| formula | space group | system | theory | remark | result |
|---|---|---|---|---|---|
| Pd2Ni5 intermetallic | C2/m, #12 | treated as non-magnetic | DFT (r2SCAN) | doubtful: it includes the strain energy of another functional's geometry | E − E(FM start) 148.7 meV per Ni atom |
| orthorhombic LaInO3 | Pnma | +2% biaxial strain in the (001) plane | DFT (PBE) | - | strain energy 6.758 meV/atom; average in-plane stress (tensile positive) 3.841 GPa |
| gallium scandium nitride GaSc3N4 | P-6m2, #187 | - | DFT (PBE) | - | volume per atom 13.1 Å^3/atom |
| MoReS2Te2 | P3m1, #156 | (0001) biaxial strain, ε = -3% | PBE+D3(BJ) | - | volume per atom 19.2 Å^3/atom |